Ga2O3 [C2/m], β-gallia-type structure, axes b < c < a, β = 104°, in compression along [001], other stresses relaxed | r2SCAN | d(Ga–O) of the most stretched bond at compressive strain ε_c = 10%: 2.016 Å